compound; symmetry; case; theory; remark; result
amorphous InGaZnO4 of low density (5.24 g/cm³); -; "In atom (neighbours O at 2.03, 2.03, 2.13, 2.14 and 2.63 Å; nearest metal In at 3.36 Å; 5.6 Å from the defect) at an O vacancy holding one H (charge 0; as H on metal; the missing O was bonded to 2 Ga and 1 Zn; nearest metals Ga at 1.8 Å, Ga at 1.8 Å, In at 3.0 Å, Zn at 3.1 Å and Zn at 4.0 Å)"; LAK on r2SCAN geometries; "a learned potential made the glass; this form is never the stable one in HSE06"; "integrated s spin density within the atom's PAW sphere 0.001 electrons; p component of the local spin magnetization in the PAW sphere -0.001 electrons; net spin of d character in the atom's projector augmented-wave sphere 0.001 electrons"
the aqueous cleavage of the Si-O bond of Si(OSiH3)(OH)2-OSiH3 (a cluster model of SiO2) by acid hydrolysis with H3O⁺; -; 2 further explicit waters, etchant at 1 mol/L, associative path; ωB97M-V/SMD//B3LYP-D4; "this method missed its lab check; probably too high, as the hydronium must stay beside the bond"; "gas-phase electronic term ΔE‡_gas of the Gibbs energy of activation at 25 °C -49.1 kJ/mol; solvation contribution to the Gibbs free energy of activation (implicit solvent, 25 °C) 71.8 kJ/mol; ZPE contribution to ΔG‡ at 25 °C 6.7 kJ/mol; thermal correction to ΔH‡ at 25 °C (ZPE not included) -0.8 kJ/mol; activation entropy term −TΔS‡ at 25 °C 54.3 kJ/mol"
diamond cubic elemental silicon; Fd-3m; Ag_Si defect, charge +1, spin 1, about Cs symmetry, nucleus: Si with 4 Si at 2.35 to 2.36 Å, 3.75 Å from the atom with the most spin, mean of 2 alike; r2SCAN on HSE06 geometries; the ground state is unsure; ∫(ρ↑ − ρ↓) dV over the atom's Voronoi cell 0.036 electrons
O2 adsorbed on Ru(0001) precovered with 1.3 hfac per nm²; -; 1.59 nm² cell, hfac: hexafluoroacetylacetonate; optB88-vdW//rev-vdW-DF2; "the same calculation in rev-vdW-DF2 missed its lab check on clean surfaces; an adsorbed state may be short-lived; it may split as it lands"; E_ads (negative if bound) -2.27 eV
a-SiO2 surface, F surface density 4.1 nm⁻²; -; "etch step (*O)SiF3 + Cl(g) → *O• + SiClF3(g) (Cl• breaking the last Si-O back bond, from the Si side; once the site has reacted with 1 HF), at a site where one Si atom starts bonded to F at 1.56, F at 1.56, F at 1.57, O at 1.60 Å, 1.45 nm² cell"; transition-state theory on rev-vdW-DF2//r2SCAN+rVV10; "r2SCAN+rVV10 missed its lab check on barriers; one patch of a glass that a learned potential made; one site of one small amorphous model; semilocal DFT tends to lower or remove radicals' barriers; the products lie above the transition state; the surface is metastable, as it has a lower form; without the halogen atom's spin-orbit coupling"; "log10 of the rate in s⁻¹ at which a free site reacts over the barrier with the gas at 1 Torr, 25 °C -8.0; log10 of the rate in s⁻¹ at which a free site reacts over the barrier with the gas at 1 Torr, 250 °C -2.9; log10 of the rate in s⁻¹ at which a free site reacts over the barrier with the gas at 1 Torr, 600 °C -0.1"
Si2CN4; Aea2; Sn on C's site; r2SCAN; this charge state isn't settled; Q_Bader(Sn), q = -4 1.61 e
wurtzite zinc monoxide; P63mc; Ag_Zn-Na_Zn, charge 0, spin 1, about Cs symmetry, nucleus: Zn with 4 O at 1.95 to 1.96 Å, 3.35 Å from the atom with the most spin, mean of 2 alike; HSE06; the isotropic part lacks core polarization; "⁶⁷Zn isotropic hyperfine interaction A_iso -5.61 MHz; ⁶⁷Zn dipolar hyperfine coupling T (A∥ = a_iso + 2T) -0.65 MHz"
amorphous Ga2O3; -; Ga atom (bonded to 4 O at 1.82 to 1.89 Å) (the 3rd highest in coupling of 4 such), defect-free, quenched sample 8; r2SCAN with semicore states; "such values missed their lab check; a learned potential made the glass; the sign means little, as η is near 1"; quadrupole interaction constant C_Q of the ⁷¹Ga nucleus 13.4 MHz